Calculated properties

Calculations on Si$_2$O$_3$F$_2$ in Fdd2 with DFT (r2SCAN) yield a crystal density of 2.25 g cm⁻³, an energy above the lowest-energy combination of other phases of 11 meV atom⁻¹ and an atomisation energy per atom of 5.95 eV per atom.
Calculations on ScOsBe$_2$B$_2$ in Cmmm with DFT (r2SCAN) yield a shear modulus μ of 108.1 GPa and a modulus of elasticity of 273 GPa.
With DFT (r2SCAN), we obtain for Cu$_3$Pd$_4$O$_8$ in Immm a largest atom-resolved magnetic moment of 0.62 μ_B, a magnetic polarization J of 0.06 T, an abs((N_↑ − N_↓)/(N_↑ + N_↓)) at E$_F$ of 74 % and a ferromagnetic stabilization energy relative to the lowest competing magnetic order of 11 meV per magnetic atom.
With HSE06+D3, we obtain for K2MnAuF8 in C2/m a volume per atom of 15.7 Å³/atom.
With DFT (r2SCAN), we obtain for PmMg$_9$Zn$_6$Bi$_{11}$ in P1 an E$_{form}$ of -0.18 eV per atom.
Calculations on Y$_4$RhSi in P4/mcc with DFT (r2SCAN) yield an E$_{form}$ of -0.60 eV per atom.
Measurements on CuGaSe2 (I-42d) find a density of 5.45 g/cm³ (chalcopyrite) and a cohesive energy of 3.456 eV per atom (heat of atomization). Calculations on chalcopyrite CuGaSe$_2$ with DFT (r2SCAN) yield a crystal density of 5.54 g cm⁻³, an energy above the lowest-energy combination of other phases of -42 meV atom⁻¹ and an atomisation energy per atom of 3.52 eV per atom.
With r²SCAN+rVV10, we obtain for CCl$_2$F$_2$ in Fdd2 a volume per atom of 18.8 Å³/atom.